First-principles data

When the W-Fe-Ir compound WFeIr<sub>2</sub> (I4/mmm) is calculated with DFT-PBEsol, the magnetic moment per atom is 0.5 μB per atom. When YW<sub>4</sub>Cu<sub>3</sub>O<sub>12</sub> (yttrium tungsten copper oxide) (Im-3) is calculated with DFT-PBEsol, the volume is 11 Å³ per atom. We ran DFT-PBEsol on the (100) face of Rh-Cu compound Rh<sub>3</sub>Cu (I4/mmm) (5.6 Å film) and found that its E<sub>vac</sub> − E<sub>F</sub> is 5.0 eV. When the (100) face of SnTe<sub>3</sub> (tin telluride) (P4/nmm) (6.6 Å film) is calculated with r2SCAN+SOC, the E<sub>vac</sub> − E<sub>F</sub> is 4.4 eV.